Calculated properties

Compound; Symmetry; Method; Result
MgZn12; I4/mmm; DFT-PBEsol; "mean linear thermal expansion at 300 K in the full quasi-harmonic approximation by PBEsol 33.7 10⁻⁶/K; share of the other modes' expansion at 300 K that stiffening modes cancel, by PBEsol 0.0 %; product of the bulk modulus at 0 K and the squared mean linear expansion at 300 K by PBEsol 58.3 J/(m³ K²)"
CsCl-type AgZn; -; PBEsol, fully quasi-harmonic; mean linear thermal expansion at 300 K in the full quasi-harmonic approximation by PBEsol 26.5 10⁻⁶/K